Simulation summary

Compound & Space group & System & Functional & Remark & Calculated electronic band gap [eV] \\
\hline
Cu2InSn & Pmmn & started as Pmmn & r2SCAN meta-GGA & - & 0.00 \\
Pb3ZnSe2Te2 & R-3m & - & DFT-LDA & - & 0.00 \\
Sc5C3N & P63mc & - & BEEF-vdW & doubtful: the gap is so narrow that the bands may be crossed or inverted & 0.11 \\
V2PtNi3 & P4/mmm & on the lattice of V2FeNi3 & HSE06 hybrid DFT & - & 0.00 \\
Cd2HgZnSe4 & Pm & - & HSE06@PBE & - & 1.04 \\
NbTiSe4 & Cmmm & - & HSE12 & - & 0.00 \\
C12H20CoN2O12 & C2/m & at 2 GPa & HLE16 & - & 0.97 \\
Ru2Co3Ga & Cmmm & on the lattice of Fe2Co3Ga & PBEsol+DMFT & - & 0.00 \\